DFT results

sodium barium aluminum hydride NaBaAlH$_6$ (space group #216)
functional: DFT-PBEsol
static dielectric constant κ: 12

SrPbSO$_6$ (space group #149)
functional: DFT-PBEsol
static dielectric constant κ: 15

NaCa2InCl6 (space group R3)
functional: DFT-PBEsol
static dielectric constant κ: 10

francium gold copper selenide FrAu$_2$CuSe$_2$ (space group #12), +2% uniaxial strain parallel to [010]
functional: DFT-r2SCAN
static dielectric constant κ: 8

CaGa2SiP4 (space group I-42m)
functional: DFT-r2SCAN
remark: doubtful
static dielectric constant κ: 13

HgZn3S4 (space group R3m)
functional: DFT-PBEsol
remark: doubtful
static dielectric constant κ: 12

CdSiP$_2$ chalcopyrite, +1% biaxial strain parallel to (100)
functional: DFT-r2SCAN
static dielectric constant κ: 12

CsSrCO$_3$F (space group #187), +0.75% biaxial strain parallel to (11$\bar{2}$0)
functional: DFT-PBEsol
static dielectric constant κ: 7

LaPbSbO6 (space group P312)
functional: DFT-PBEsol
static dielectric constant κ: 16

calcium hafnium oxide Ca$_6$HfO$_8$ (space group #225)
functional: DFT-r2SCAN
static dielectric constant κ: 12

ordered Si$_{0.5}$Ge$_{0.5}$Se$_2$O$_6$ (space group #2)
functional: DFT-PBEsol
static dielectric constant κ: 8

thallium vanadium selenide Tl$_3$VSe$_4$ (space group #217), +1.5% biaxial strain parallel to (111)
functional: DFT-PBEsol
static dielectric constant κ: 24

Ca$_3$BBiO$_3$ (space group #194)
functional: r2SCAN+D4
static dielectric constant κ: 13

Sc$_2$O$_2$S (space group #71)
functional: DFT-r2SCAN
static dielectric constant κ: 15

KGeH$_3$ (space group #11)
functional: DFT-r2SCAN
static dielectric constant κ: 7

ZnGa$_2$Se$_3$Te (space group #1)
functional: DFT-PBEsol
remark: doubtful
static dielectric constant κ: 12

CuIrSiS$_4$ (space group #74)
functional: DFT-PBEsol
remark: doubtful
static dielectric constant κ: 13

InPO4 (space group I41/amd)
functional: DFT-PBEsol
static dielectric constant κ: 10

calcium tin arsenide CaSnAs$_2$ (space group #122)
functional: DFT-PBEsol
remark: doubtful
static dielectric constant κ: 21

sodium strontium phosphide NaSrP (space group #216)
functional: DFT-PBEsol
static dielectric constant κ: 10

ordered TiPtGe$_{0.5}$Si$_{0.5}$ (space group #160)
functional: DFT-r2SCAN
static dielectric constant κ: 22

ordered SrGe$_{0.5}$Si$_{0.5}$N$_2$ (space group #82)
functional: r2SCAN+D3(BJ)
static dielectric constant κ: 14

LuHfSbO$_6$ (space group #149)
functional: DFT-PBEsol
static dielectric constant κ: 17

ordered NaSn$_{0.5}$Ge$_{0.5}$Cl$_3$ (space group #146), -0.5% uniaxial strain parallel to [1$\bar{1}$00]
functional: DFT-r2SCAN
static dielectric constant κ: 5